Formula  Case  Functional  Remark  Adsorption energy of the intact molecule, negative when bound [eV]
methylated a-SiO2 slab modeling SiOCH, bearing 2.8 Si-CH3 groups and 1.4 OH groups per nm²  bis(ethylcyclopentadienyl)ruthenium adsorbed on a full inhibitor layer of (dimethylamino)dimethyl(octyl)silane (bound by SiMe2(nOct)(NMe2) + H* → SiC10H23* + C2H7N; 0.7 per nm²), A = 1.45 nm² per cell  HSE06-D3(BJ)//r2SCAN+rVV10  not checked against measurements; one patch of a glass that a learned potential made; the slab may have a lower form  -0.74